formula  space group  method  remark  Y2IrAuC–Y2IrAgC mixing energy (P4/mmm endmembers as reference) [meV atom⁻¹]
Y4Ir2AgAuC2  I4/mmm  HSE06  doubtful: the cell and its end members may not have kept one structure  -1.050